Relaxed structures from a DFT study of Au on Si's site next to interstitial H in Si (Fd-3m)

They can include metastable forms and reference structures, such as a clean host or a free molecule. Learned potentials proposed many of the starting structures, and made any amorphous part.

A periodic cell (AuHSi255, charge -1, net moment 1 μB), relaxed in DD-r2SCAN (8.5% exact exchange):
257
Lattice="-10.8755 10.8755 10.8755 10.8755 -10.8755 10.8755 10.8755 10.8755 -10.8755" pbc="T T T"
Si 9.518 9.52 -9.519
Si 10.889 8.171 -8.159
Si 8.157 10.878 -8.158
Si 9.538 6.82 -6.796
Si 6.798 9.518 -6.798
Si 5.444 5.444 -5.436
Si 10.883 5.445 -5.436
Si 8.16 8.162 -5.437
Si 5.438 10.876 -5.438
Si 4.08 4.089 -4.073
Si 9.525 4.084 -4.076
Si 6.799 6.803 -4.077
Si 12.238 6.801 -4.075
Si 9.516 9.519 -4.076
Si 6.797 12.234 -4.078
Si 4.078 14.955 -4.08
Si 5.444 2.724 -2.717
Si 10.879 2.718 -2.718
Si 16.315 2.719 -2.72
Si 2.723 5.445 -2.714
Si 8.158 5.44 -2.718
Si 13.596 5.433 -2.722
Si 5.436 8.16 -2.719
Si 10.876 8.161 -2.716
Si 2.718 10.875 -2.719
Si 8.155 10.879 -2.718
Si 5.437 13.596 -2.721
Si 2.717 16.29 -2.698
Si 14.954 1.36 -1.36
Si 6.797 4.082 -1.356
Si 12.235 4.077 -1.36
Si 4.077 6.803 -1.355
Si 9.515 6.799 -1.359
Si 14.947 6.794 -1.359
Si 1.358 9.516 -1.36
Si 6.794 9.517 -1.361
Si 12.224 9.523 -1.352
Si 4.078 12.235 -1.36
Si 9.515 12.23 -1.356
Si 9.531 1.359 -1.345
Si 1.359 14.938 -1.345
Si 10.885 -0.001 0.01
Si 16.309 0.001 0.003
Si 2.717 2.718 -0.007
Si 8.157 2.717 0.001
Si 13.596 2.72 0.001
Si 5.435 5.44 0.002
Si 10.874 5.435 -0.001
Si 2.718 8.16 0.003
Si 8.152 8.158 0
Si 13.585 8.159 -0.001
Si -0.001 10.873 0.001
Si 5.438 10.877 0
Si 2.719 13.585 0.01
Si 0.001 16.313 0.001
Si 14.951 -1.36 1.361
Si 1.359 1.359 1.355
Si 6.793 1.356 1.357
Si 12.24 1.36 1.366
Si 17.674 1.361 1.357
Si -1.358 4.076 1.358
Si 4.074 4.076 1.356
Si 9.512 4.075 1.36
Si 14.952 4.081 1.361
Si 1.357 6.795 1.357
Si 6.794 6.795 1.361
Si 12.224 6.795 1.361
Si -1.363 9.518 1.361
Si 4.078 9.518 1.361
Si 9.514 9.513 1.354
Si 1.358 12.229 1.366
Si 6.799 12.236 1.359
Si -1.357 14.958 1.36
Si 4.079 14.957 1.357
Si 1.362 17.676 1.357
Si 5.436 -2.718 2.717
Si 16.312 -2.719 2.72
Si 2.718 0 2.716
Si 8.154 -0.002 2.717
Si 13.597 0 2.723
Si 0.001 2.717 2.717
Si 5.423 2.705 2.716
Si 10.874 2.718 2.72
Si 16.314 2.721 2.717
Si -2.716 5.434 2.719
Si 2.716 5.436 2.718
Si 8.124 5.405 2.721
Si 13.589 5.44 2.719
Si 10.802 8.093 2.718
Si -0.003 8.155 2.717
Si 5.437 8.157 2.72
Si 2.719 10.872 2.723
Si 8.158 10.873 2.717
Si 0 13.595 2.72
Si 5.439 13.597 2.716
Si -2.687 16.345 2.721
Si 2.72 16.316 2.717
Si 4.079 -4.077 4.079
Si 14.953 -4.079 4.078
Si 1.365 -1.352 4.08
Si 6.795 -1.36 4.079
Si 12.233 -1.361 4.076
Si -1.361 1.362 4.079
Si 4.07 1.354 4.08
Si 9.513 1.358 4.078
Si 14.956 1.361 4.079
Si 1.357 4.079 4.079
Si 6.774 4.056 4.08
Si 12.231 4.078 4.08
Si -1.364 6.801 4.08
Si 4.076 6.796 4.077
Si 9.469 6.75 4.081
Si 14.932 6.814 4.08
Si 12.131 9.398 4.077
Si 1.358 9.513 4.079
Si 6.798 9.516 4.078
Si -1.36 12.238 4.079
Si 4.079 12.236 4.076
Si -4.032 15 4.081
Si 1.361 14.956 4.078
Si 5.439 -5.438 5.437
Si 2.721 -2.716 5.44
Si 8.156 -2.721 5.437
Si 13.593 -2.72 5.437
Si 0 0.004 5.44
Si 5.435 -0.003 5.44
Si 10.876 -0.001 5.435
Si -2.722 2.722 5.438
Si 2.714 2.718 5.44
Si 8.149 2.711 5.439
Si 13.594 2.72 5.437
Si -0.004 5.44 5.438
Si 5.431 5.434 5.438
Si 10.865 5.427 5.443
Si 8.15 8.15 5.439
Si -2.731 8.167 5.429
Si 2.718 8.156 5.438
Si 10.867 10.846 5.425
Si -0.002 10.875 5.437
Si 5.439 10.877 5.437
Si -2.709 13.604 5.443
Si 2.719 13.593 5.435
Si 13.529 8.126 5.454
Si -5.407 10.94 5.454
Si 6.795 -4.077 6.8
Si 12.234 -4.082 6.796
Si 4.076 -1.357 6.803
Si 9.518 -1.36 6.794
Si 14.952 -1.36 6.795
Si 1.357 1.361 6.803
Si 6.793 1.356 6.801
Si 12.235 1.359 6.796
Si -1.361 4.079 6.799
Si 4.075 4.078 6.8
Si 9.51 4.069 6.799
Si -4.085 6.803 6.79
Si 1.36 6.797 6.797
Si 6.791 6.795 6.798
Si 12.228 6.758 6.831
Si -1.362 9.516 6.796
Si 4.078 9.518 6.795
Si 9.505 9.513 6.803
Si -4.04 12.241 6.831
Si 1.359 12.234 6.795
Si 6.8 12.235 6.796
Si 4.079 14.951 6.794
Si -5.454 8.173 8.13
Si 8.158 -5.44 8.154
Si 5.435 -2.717 8.164
Si 10.875 -2.721 8.155
Si 2.716 0.002 8.164
Si 8.16 -0.002 8.154
Si -0.003 2.721 8.163
Si 5.433 2.718 8.159
Si 10.875 2.715 8.158
Si -2.724 5.443 8.153
Si 2.715 5.439 8.158
Si 8.154 5.436 8.157
Si -0.002 8.157 8.154
Si 5.434 8.158 8.157
Si 10.869 8.15 8.158
Si -2.696 10.876 8.178
Si 2.718 10.876 8.156
Si 8.149 10.871 8.162
Si 6.796 -6.794 9.517
Si 12.233 -6.802 9.505
Si 9.512 -4.077 9.517
Si 6.799 -1.353 9.516
Si 4.07 1.37 9.524
Si 9.517 1.358 9.516
Si -4.079 4.08 9.515
Si 1.364 4.079 9.52
Si 6.795 4.079 9.517
Si -6.797 6.803 9.506
Si -1.362 6.797 9.515
Si 4.077 6.799 9.515
Si 9.512 6.797 9.52
Si -4.085 9.515 9.506
Si 1.359 9.516 9.516
Si 6.791 9.517 9.521
Si -6.799 12.235 9.507
Si 8.16 -8.157 10.869
Si 5.436 -5.433 10.879
Si 10.875 -5.442 10.869
Si 8.151 -2.718 10.879
Si 0.007 0.021 10.891
Si 5.434 0.008 10.875
Si -2.718 2.722 10.874
Si 2.698 2.711 10.891
Si 8.159 2.72 10.874
Si -5.439 5.444 10.87
Si -0.003 5.436 10.874
Si 5.436 5.441 10.875
Si -8.157 8.159 10.868
Si -2.726 8.157 10.87
Si 2.716 8.156 10.876
Si 8.154 8.158 10.878
Si -5.441 10.875 10.868
Si 6.797 -4.079 12.245
Si 4.089 -1.371 12.195
Si 6.799 1.37 12.236
Si -1.357 4.075 12.238
Si 4.08 4.08 12.229
Si -4.079 6.797 12.235
Si 1.358 6.795 12.235
Si 6.799 6.8 12.237
Si -6.798 9.516 12.231
Si -1.363 9.515 12.232
Si 1.405 1.313 12.266
Si 5.423 -2.705 13.584
Si 8.154 0.004 13.595
Si 0.016 2.702 13.57
Si 5.501 2.792 13.593
Si -2.719 5.437 13.592
Si 2.72 5.435 13.592
Si -0.003 8.155 13.592
Au 2.727 -0.009 13.742
H 3.566 -0.846 14.84
Si -1.346 1.355 14.945
Si 1.364 4.065 14.945
Si 6.793 -6.793 14.955
Si 6.78 -1.338 14.956
Si 4.196 1.463 14.952
Si -4.075 4.077 14.954
Si -1.359 6.794 14.954
Si 5.427 -5.427 16.305
Si -2.712 2.712 16.305
Si 2.748 2.727 16.3
Si 0.007 5.43 16.305
Si 4.062 -1.343 17.629
Si 1.372 1.346 17.635
Si -1.357 4.075 17.666
Si 2.719 -0.001 19.019
Si 0.012 2.707 19.007
Si 1.359 -1.358 20.382
Si -1.355 1.36 20.38
Si 0.001 0.001 21.744

A periodic cell (AuHSi255, charge +1, net moment 1 μB), relaxed in r2SCAN:
257
Lattice="-10.8885 10.8885 10.8885 10.8885 -10.8885 10.8885 10.8885 10.8885 -10.8885" pbc="T T T"
Si 9.528 9.529 -9.523
Si 10.888 8.164 -8.166
Si 8.166 10.89 -8.165
Si 9.525 6.805 -6.805
Si 6.804 9.531 -6.805
Si 13.61 8.159 -5.452
Si 5.44 5.456 -5.441
Si 8.164 8.168 -5.447
Si 5.446 10.887 -5.44
Si 5.443 16.321 -5.436
Si 4.089 4.12 -4.052
Si 6.808 6.813 -4.079
Si 12.247 6.796 -4.094
Si 4.087 9.531 -4.075
Si 9.528 9.529 -4.09
Si 6.811 12.248 -4.079
Si 4.084 14.956 -4.072
Si 5.436 2.726 -2.715
Si 8.164 5.444 -2.723
Si 13.605 5.422 -2.746
Si 2.716 5.468 -2.7
Si 5.451 8.172 -2.713
Si 10.885 8.16 -2.737
Si 2.723 10.887 -2.714
Si 8.177 10.886 -2.721
Si 5.45 13.601 -2.714
Si 2.732 16.264 -2.653
Si 6.806 4.087 -1.357
Si 12.249 4.072 -1.371
Si 17.694 4.08 -1.364
Si 9.533 6.805 -1.363
Si 14.977 6.775 -1.397
Si 1.358 9.53 -1.354
Si 6.821 9.53 -1.352
Si 4.087 12.243 -1.352
Si 4.082 1.365 -1.348
Si 1.36 4.094 -1.349
Si 4.089 6.821 -1.346
Si 1.355 14.927 -1.316
Si 4.084 17.683 -1.345
Si 1.359 20.411 -1.344
Si 13.595 8.13 -0.054
Si 0 0.003 0.008
Si 5.443 0 0.007
Si 2.721 2.73 0.008
Si 8.164 2.72 -0.001
Si 13.61 2.714 -0.007
Si 10.888 5.432 -0.01
Si 16.324 5.437 -0.004
Si -0.008 5.453 0.007
Si 5.451 5.452 0.005
Si 2.721 8.175 0.01
Si 8.192 8.173 0.009
Si -0.008 10.886 0.006
Si 5.454 10.887 0.005
Si 2.725 13.582 0.029
Si -0.004 16.323 0.012
Si 2.722 19.048 0.011
Si 12.268 6.777 1.348
Si 4.083 -1.363 1.365
Si 9.526 -1.359 1.359
Si 14.972 -1.358 1.356
Si 1.359 1.368 1.365
Si 6.806 1.362 1.364
Si 12.247 1.358 1.355
Si 17.694 1.359 1.36
Si 4.086 4.092 1.365
Si 9.531 4.078 1.36
Si 14.97 4.071 1.358
Si 1.357 6.812 1.365
Si 6.821 6.813 1.365
Si 4.089 9.531 1.366
Si 9.565 9.544 1.368
Si 1.355 12.233 1.378
Si 6.819 12.248 1.363
Si 4.087 14.963 1.368
Si 1.36 17.686 1.368
Si 10.889 -2.715 2.721
Si 16.329 -2.715 2.723
Si 2.722 0.003 2.723
Si 8.166 -0.001 2.721
Si 13.61 0 2.72
Si -0.006 2.73 2.724
Si 5.447 2.727 2.721
Si 10.888 2.715 2.72
Si 16.332 2.716 2.722
Si 8.178 5.444 2.721
Si 13.611 5.422 2.727
Si 2.722 5.452 2.722
Si 10.918 8.143 2.703
Si -0.009 8.17 2.723
Si 5.453 8.17 2.722
Si 2.723 10.882 2.73
Si 8.184 10.887 2.724
Si -0.008 13.605 2.725
Si 5.454 13.606 2.724
Si 2.723 16.325 2.724
Si 9.528 -4.075 4.082
Si 14.969 -4.07 4.087
Si 1.362 -1.362 4.082
Si 6.804 -1.361 4.08
Si 12.25 -1.359 4.085
Si -1.362 1.363 4.081
Si 4.083 1.367 4.081
Si 9.528 1.357 4.082
Si 14.972 1.358 4.085
Si 1.356 4.093 4.079
Si 6.811 4.086 4.084
Si 12.248 4.067 4.089
Si 17.689 4.078 4.085
Si -1.377 6.814 4.08
Si 4.087 6.813 4.079
Si 9.543 6.798 4.095
Si 14.951 6.785 4.101
Si 1.355 9.529 4.082
Si 6.817 9.529 4.082
Si -1.374 12.247 4.083
Si 4.089 12.245 4.08
Si 1.358 14.965 4.081
Si 4.087 17.686 4.08
Si 12.212 9.33 4.281
Si 8.164 -2.718 5.443
Si 0 0.001 5.438
Si 5.441 -0.001 5.438
Si 10.888 0 5.447
Si -2.723 2.721 5.444
Si 2.721 2.731 5.436
Si 8.164 2.715 5.441
Si -0.008 5.455 5.437
Si 5.451 5.453 5.436
Si -2.747 8.174 5.437
Si 2.724 8.176 5.435
Si 8.179 8.169 5.442
Si -0.009 10.888 5.441
Si 5.453 10.889 5.441
Si -2.743 13.603 5.44
Si 2.721 13.601 5.436
Si -0.008 16.324 5.438
Si 10.885 -5.428 5.451
Si 13.61 -2.714 5.453
Si 13.611 2.712 5.452
Si 10.885 5.416 5.459
Si 13.591 8.01 5.602
Si 9.533 -6.802 6.806
Si 6.808 -4.087 6.799
Si 12.247 -4.072 6.815
Si 4.08 -1.365 6.793
Si 9.525 -1.361 6.806
Si 1.361 1.368 6.793
Si 6.802 1.358 6.797
Si 12.248 1.355 6.813
Si -1.365 4.09 6.797
Si 4.084 4.096 6.791
Si 9.517 4.065 6.814
Si -4.09 6.805 6.806
Si 1.355 6.825 6.786
Si 6.813 6.808 6.804
Si -6.825 9.51 6.826
Si -1.377 9.531 6.797
Si 4.087 9.532 6.798
Si 9.543 9.516 6.813
Si -4.113 12.249 6.801
Si 1.357 12.246 6.799
Si 6.821 12.246 6.799
Si -1.372 14.966 6.802
Si 4.089 14.957 6.791
Si 12.218 6.692 6.92
Si 2.722 0.004 8.147
Si 5.449 2.735 8.146
Si 2.726 5.476 8.135
Si 10.888 -8.156 8.179
Si 8.164 -5.443 8.167
Si 5.44 -2.725 8.155
Si 10.88 -2.715 8.176
Si 8.161 0.003 8.163
Si 0.003 2.732 8.152
Si 10.885 2.711 8.177
Si -2.723 5.445 8.166
Si 8.167 5.444 8.167
Si -5.446 8.158 8.178
Si -0.008 8.174 8.156
Si 5.451 8.175 8.158
Si 10.885 8.152 8.195
Si -8.166 10.884 8.189
Si -2.74 10.885 8.16
Si 2.722 10.889 8.159
Si 8.178 10.891 8.167
Si -0.008 13.604 8.158
Si 5.451 13.606 8.159
Si 9.531 -9.525 9.533
Si 9.517 -4.079 9.533
Si 1.361 -1.362 9.501
Si 6.797 -1.365 9.517
Si -1.349 1.372 9.521
Si 4.082 1.378 9.493
Si 9.517 1.356 9.534
Si -4.079 4.082 9.529
Si 1.355 4.131 9.48
Si 6.801 4.086 9.525
Si -1.365 6.814 9.521
Si 4.084 6.82 9.515
Si 9.517 6.798 9.546
Si -4.088 9.527 9.533
Si 1.356 9.532 9.518
Si 6.811 9.527 9.525
Si -1.371 12.249 9.52
Si 4.086 12.246 9.519
Si 2.741 2.797 10.814
Si 8.164 -8.165 10.891
Si 8.146 -2.717 10.896
Si 0.033 0.011 10.88
Si 5.426 0.019 10.867
Si -2.711 2.722 10.889
Si 8.154 2.722 10.89
Si -5.438 5.437 10.898
Si 0.003 5.459 10.879
Si 5.449 5.465 10.876
Si -2.723 8.167 10.89
Si 2.721 8.175 10.88
Si 8.164 8.17 10.897
Si -0.006 10.887 10.881
Si 5.447 10.89 10.884
Si 4.066 -1.395 12.147
Si 1.414 1.455 12.156
Si -1.348 4.09 12.239
Si 4.082 4.118 12.233
Si 1.361 6.818 12.244
Si 9.517 -6.797 12.251
Si 6.776 -4.078 12.25
Si 9.514 -1.36 12.253
Si 6.787 1.361 12.25
Si 9.517 4.077 12.255
Si -4.078 6.802 12.251
Si 6.802 6.814 12.253
Si 8.148 -5.437 13.615
Si 5.386 -2.704 13.612
Au 2.623 0.019 13.592
Si 8.148 0.002 13.609
Si 0.033 2.731 13.601
Si 5.426 2.745 13.592
Si -2.712 5.444 13.613
Si 8.161 5.448 13.609
Si 2.722 5.464 13.608
Si -5.442 8.162 13.612
H 2.907 -1.191 14.803
Si 6.77 -1.35 14.961
Si -1.324 1.355 14.955
Si 4.066 1.465 15.006
Si -4.067 4.074 14.97
Si 1.361 4.11 14.973
Si 6.797 4.094 14.976
Si 5.387 -0.001 16.315
Si -2.697 2.714 16.327
Si -5.437 5.436 16.327
Si 0.029 0.019 16.356
Si 2.707 2.776 16.37
Si 1.38 1.375 17.722

A periodic cell (AuHSi255, charge -1, net moment 1 μB), relaxed in r2SCAN:
257
Lattice="-10.8885 10.8885 10.8885 10.8885 -10.8885 10.8885 10.8885 10.8885 -10.8885" pbc="T T T"
Si 9.529 9.532 -9.53
Si 10.902 8.181 -8.169
Si 8.167 10.891 -8.167
Si 9.55 6.829 -6.804
Si 6.806 9.529 -6.806
Si 5.451 5.451 -5.443
Si 10.895 5.451 -5.443
Si 8.17 8.172 -5.444
Si 5.444 10.889 -5.444
Si 4.085 4.094 -4.077
Si 9.536 4.089 -4.081
Si 6.807 6.811 -4.082
Si 12.252 6.809 -4.079
Si 9.527 9.531 -4.081
Si 6.805 12.249 -4.083
Si 4.083 14.974 -4.085
Si 5.45 2.727 -2.721
Si 10.892 2.722 -2.721
Si 16.334 2.722 -2.724
Si 8.167 5.447 -2.721
Si 13.612 5.439 -2.725
Si 2.726 5.452 -2.717
Si 5.442 8.17 -2.722
Si 10.889 8.17 -2.719
Si 2.721 10.889 -2.722
Si 8.165 10.892 -2.72
Si 5.444 13.612 -2.725
Si 2.72 16.309 -2.701
Si 14.971 1.362 -1.361
Si 6.805 4.087 -1.358
Si 12.25 4.082 -1.361
Si 4.082 6.811 -1.356
Si 9.526 6.807 -1.36
Si 14.965 6.801 -1.362
Si 1.36 9.527 -1.361
Si 6.803 9.528 -1.362
Si 12.239 9.534 -1.353
Si 4.083 12.25 -1.361
Si 9.527 12.245 -1.356
Si 9.542 1.36 -1.347
Si 1.361 14.956 -1.347
Si 10.898 0 0.01
Si 16.328 0.001 0.004
Si 2.72 2.721 -0.007
Si 8.166 2.72 0.001
Si 13.612 2.723 0.001
Si 5.442 5.446 0.002
Si 10.887 5.442 -0.001
Si 2.721 8.17 0.004
Si 8.162 8.168 0
Si 13.603 8.168 -0.002
Si -0.001 10.887 0.001
Si 5.444 10.891 0
Si 2.722 13.601 0.01
Si 0.001 16.332 0.001
Si 14.969 -1.362 1.363
Si 1.361 1.36 1.357
Si 6.801 1.358 1.358
Si 12.255 1.362 1.368
Si 17.695 1.363 1.358
Si -1.359 4.08 1.359
Si 4.078 4.081 1.358
Si 9.523 4.08 1.362
Si 14.97 4.086 1.363
Si 1.359 6.803 1.358
Si 6.802 6.803 1.363
Si 12.238 6.803 1.363
Si -1.364 9.529 1.363
Si 4.083 9.53 1.363
Si 9.525 9.525 1.355
Si 1.36 12.244 1.368
Si 6.807 12.251 1.361
Si -1.359 14.976 1.362
Si 4.084 14.975 1.358
Si 1.364 17.697 1.358
Si 5.443 -2.721 2.72
Si 16.332 -2.722 2.723
Si 2.722 0 2.72
Si 8.163 -0.001 2.721
Si 13.613 0 2.727
Si 0.001 2.72 2.721
Si 5.429 2.708 2.72
Si 10.887 2.721 2.724
Si 16.334 2.724 2.72
Si -2.718 5.44 2.723
Si 2.719 5.443 2.721
Si 8.133 5.411 2.725
Si 13.606 5.447 2.722
Si 10.815 8.103 2.722
Si -0.003 8.165 2.72
Si 5.443 8.167 2.723
Si 2.722 10.885 2.727
Si 8.168 10.886 2.72
Si 0 13.612 2.724
Si 5.445 13.613 2.72
Si 2.723 16.335 2.721
Si -2.69 16.365 2.725
Si 4.083 -4.082 4.084
Si 14.971 -4.084 4.083
Si 1.366 -1.353 4.085
Si 6.803 -1.362 4.084
Si 12.248 -1.363 4.081
Si -1.362 1.363 4.084
Si 4.075 1.355 4.085
Si 9.524 1.359 4.082
Si 14.974 1.363 4.084
Si 1.358 4.084 4.084
Si 6.781 4.06 4.084
Si 12.246 4.083 4.084
Si -1.366 6.809 4.085
Si 4.081 6.804 4.082
Si 9.48 6.758 4.086
Si 14.95 6.823 4.084
Si 12.144 9.412 4.083
Si 1.359 9.524 4.084
Si 6.805 9.527 4.083
Si -1.362 12.253 4.084
Si 4.084 12.25 4.081
Si -4.037 15.018 4.086
Si 1.362 14.974 4.082
Si 5.445 -5.444 5.444
Si 2.724 -2.719 5.447
Si 8.166 -2.724 5.444
Si 13.609 -2.723 5.443
Si 0 0.004 5.447
Si 5.441 -0.002 5.447
Si 10.889 0 5.441
Si -2.725 2.725 5.445
Si 2.718 2.722 5.447
Si 8.159 2.715 5.446
Si 13.61 2.723 5.443
Si -0.004 5.447 5.445
Si 5.438 5.44 5.445
Si 10.878 5.434 5.45
Si -2.734 8.177 5.435
Si 2.721 8.166 5.444
Si 8.159 8.159 5.446
Si -0.002 10.888 5.443
Si 5.445 10.89 5.443
Si 10.879 10.86 5.432
Si -2.713 13.62 5.45
Si 2.722 13.609 5.441
Si 13.545 8.137 5.459
Si -5.416 10.953 5.459
Si 6.803 -4.082 6.808
Si 12.249 -4.087 6.804
Si 4.08 -1.359 6.811
Si 9.53 -1.362 6.802
Si 14.969 -1.361 6.803
Si 1.358 1.363 6.812
Si 6.801 1.358 6.809
Si 12.25 1.361 6.804
Si -1.363 4.084 6.808
Si 4.079 4.083 6.808
Si 9.521 4.074 6.807
Si -4.09 6.811 6.798
Si 1.361 6.805 6.806
Si 6.799 6.803 6.807
Si 12.243 6.767 6.838
Si -1.364 9.527 6.804
Si 4.083 9.529 6.803
Si 9.516 9.525 6.811
Si 1.361 12.249 6.804
Si 6.808 12.25 6.804
Si -4.046 12.256 6.838
Si 4.083 14.968 6.802
Si -5.461 8.183 8.139
Si 8.168 -5.446 8.164
Si 5.441 -2.72 8.173
Si 10.888 -2.724 8.165
Si 2.72 0.002 8.174
Si 8.171 -0.002 8.163
Si -0.003 2.725 8.173
Si 5.44 2.721 8.169
Si 10.888 2.718 8.168
Si -2.728 5.449 8.162
Si 2.718 5.445 8.168
Si 8.163 5.443 8.167
Si -0.002 8.166 8.164
Si 5.44 8.168 8.167
Si 10.883 8.16 8.168
Si -2.699 10.89 8.187
Si 2.721 10.889 8.166
Si 8.158 10.884 8.172
Si 6.804 -6.803 9.528
Si 12.248 -6.81 9.516
Si 9.524 -4.082 9.528
Si 6.808 -1.355 9.527
Si 4.076 1.371 9.535
Si 9.528 1.36 9.527
Si -4.084 4.085 9.526
Si 1.365 4.083 9.532
Si 6.803 4.084 9.528
Si -6.805 6.811 9.517
Si -1.363 6.806 9.526
Si 4.082 6.808 9.527
Si 9.523 6.805 9.531
Si -4.09 9.527 9.517
Si 1.36 9.527 9.527
Si 6.799 9.528 9.532
Si -6.807 12.25 9.518
Si 8.17 -8.167 10.882
Si 5.443 -5.44 10.892
Si 10.888 -5.448 10.882
Si 8.161 -2.721 10.892
Si 0.008 0.021 10.906
Si 5.442 0.007 10.887
Si -2.721 2.725 10.887
Si 2.701 2.714 10.906
Si 8.168 2.723 10.888
Si -0.003 5.443 10.887
Si 5.442 5.448 10.888
Si -5.445 5.45 10.883
Si -8.167 8.169 10.881
Si -2.729 8.167 10.883
Si 2.72 8.166 10.889
Si 8.164 8.168 10.891
Si -5.447 10.888 10.881
Si 4.095 -1.374 12.207
Si 4.085 4.085 12.244
Si -4.084 6.805 12.249
Si 1.359 6.803 12.249
Si -6.806 9.528 12.245
Si -1.365 9.526 12.247
Si 6.807 -4.085 12.259
Si 1.407 1.314 12.284
Si 6.806 1.372 12.251
Si -1.358 4.08 12.253
Si 6.807 6.808 12.252
Si 5.431 -2.71 13.597
Si 8.163 0.004 13.611
Si 0.016 2.706 13.587
Si 5.507 2.795 13.611
Si -2.722 5.443 13.608
Si 2.724 5.442 13.609
Si -0.003 8.165 13.608
Au 2.736 -0.014 13.755
H 3.588 -0.865 14.841
Si 6.801 -6.801 14.973
Si 6.787 -1.34 14.973
Si -1.349 1.357 14.963
Si 4.198 1.467 14.971
Si -4.081 4.082 14.972
Si 1.365 4.071 14.963
Si -1.361 6.802 14.972
Si 5.433 -5.432 16.324
Si -2.716 2.715 16.325
Si 2.75 2.732 16.321
Si 0.006 5.437 16.325
Si 4.066 -1.345 17.65
Si 1.373 1.348 17.657
Si -1.359 4.08 17.687
Si 2.722 0 19.041
Si 0.011 2.71 19.031
Si 1.36 -1.36 20.407
Si -1.357 1.362 20.405
Si 0 0.001 21.77
